DFT results

Q: What does PBE give for the point defect V<sub>Fe</sub><sup>0</sup> in barium monoferrite (BaFe<sub>2</sub>S<sub>4</sub>) (28-atom host supercell, chemical potentials taken from the elemental phases)?
A: The E<sub>f</sub> is 3.02 eV.

Q: What does PBE+D3(BJ) give for the point defect Ga<sub>i</sub><sup>0</sup> in In<sub>3</sub>GaSe<sub>4</sub> (indium gallium selenide) (P3m1, #156) (32-atom host supercell, chemical potentials taken from the elemental phases) (remark: doubtful)?
A: The E<sub>f</sub> is 1.09 eV.